Calculations on NbMoReS6 (space group Cm, #8) with PBE yield a computed electronic band gap of 0.5 eV.
Calculations on the (110) surface of BaSrO2 (space group P4/mmm, #123) (d_slab = 10.9 Å) with PBE+rVV10L yield a computed electronic band gap of 1.8 eV.